First-principles data

Crystal; Space group; Case; Theory; Adsorption energy of intact N₂ (r²SCAN) [eV]
EuYIn; P63/mmc; (10-12) surface; r2SCAN; -2.80
LaNb₂Ge₂; No. 139; (103) surface plane; r2SCAN; -1.27
Hf2CN; R-3m; (10-14) surface; r2SCAN; -0.38
ScTiGe₄; No. 38; (001) surface plane; r2SCAN; -0.46
HoRh₄Si₂; No. 62; (410) surface plane; r2SCAN; -1.00
Ca₂Cu₂Ga; No. 71; (001) surface plane; r2SCAN; -0.42